First-principles data

CrF2(H2O)4⁺ (aq), octahedral, S = 3/2; B3LYP-D4/C-PCM with 12 explicit outer waters; mean Cr–F bond distance 1.897 Å; average Cr–O_w bond distance 2.020 Å; no. of H-bonds donated to outer H₂O 7; n_HB accepted from outer-shell waters 4
CrF4(H2O)²⁻ ion in water solution, square pyramidal, quintet; B3LYP-D4/C-PCM with 12 explicit outer waters; mean Cr–F bond distance 2.004 Å; average Cr–O_w bond distance 2.648 Å; no. of H-bonds donated to outer H₂O 1; n_HB accepted from outer-shell waters 9
[CrF3(H2O)2]⁻ in aqueous solution, square pyramidal, quintet; B3LYP-D4/C-PCM with 12 explicit outer waters; mean Cr–F bond distance 1.978 Å; average Cr–O_w bond distance 2.316 Å; no. of H-bonds donated to outer H₂O 4; n_HB accepted from outer-shell waters 8
[CrO2F2(OH)]⁻ in aqueous solution, TBPY-5 geometry, singlet spin state; B3LYP-D4/C-PCM with 12 explicit outer waters; mean Cr–F bond distance 1.885 Å; mean Cr–O(oxido) bond length 1.579 Å; ⟨r(Cr–O_OH)⟩ 1.770 Å; no. of H-bonds donated to outer H₂O 1; n_HB accepted from outer-shell waters 6